{"compound": "Ru5PdGa6(001) surface", "space_group": "Immm, no. 71", "system": "12.7 Å thick film", "method": "r2SCAN+rVV10+SOC", "E_vac − EF [eV]": 4.9}
{"compound": "Sr2PdCuAs2(11-20) surface", "space_group": "P-6m2, no. 187", "system": "6.3 Å thick film", "method": "hybrid DFT (HSE06)", "remark": "doubtful", "E_vac − EF [eV]": 3.7}
{"compound": "Ti2C", "space_group": "Pnma", "system": "(100) surface, 19.8 Å film", "method": "r2SCAN+D3(BJ)-ATM", "E_vac − EF [eV]": 2.6}
{"compound": "Co5Ni2(001) surface", "space_group": "C2/m, no. 12", "system": "10.8 Å thick film", "method": "DFT (r2SCAN)", "E_vac − EF [eV]": 4.2}
{"compound": "Y4PtIn3", "system": "film, in (110) orientation,, ≈10-Å-thick layer with the outermost Y substituted by La, indices in the ordered crystal's lattice basis", "method": "DFT-PBEsol", "E_vac − EF [eV]": 2.9}
{"compound": "Mn2TiS4(010) surface", "space_group": "C2/m, no. 12", "system": "8.2 Å thick film", "method": "DFT (r2SCAN)", "remark": "doubtful", "E_vac − EF [eV]": 5.3}
{"compound": "Y3Cu2Zn4", "system": "film, in (001) orientation,, thickness ≈ 8 Å, indices referred to the ordered cell", "method": "DFT-PBEsol", "E_vac − EF [eV]": 3.6}
{"compound": "TaNbN", "space_group": "P-3m1", "system": "(10-10) surface, 10.7 Å film", "method": "hybrid DFT (HSE06)", "E_vac − EF [eV]": 3.8}
{"compound": "TiNi4P2(001) surface", "space_group": "P42/mnm, no. 136", "system": "8.8 Å thick film", "method": "DFT (r2SCAN)", "E_vac − EF [eV]": 4.7}
{"compound": "BaAu5", "space_group": "P6/mmm", "system": "(10-10) surface, 4.0 Å film", "method": "DFT (r2SCAN)", "E_vac − EF [eV]": 4.7}
{"compound": "BaCoNiP2", "system": "film, in (100) orientation,, about 8 Å thick, with strontium in place of the outermost barium", "method": "hybrid DFT (HSE06)", "E_vac − EF [eV]": 3.9}
{"compound": "Zr3C", "system": "film, in (11-20) orientation,, around 8 Å in thickness", "method": "DFT-PBEsol", "E_vac − EF [eV]": 3.2}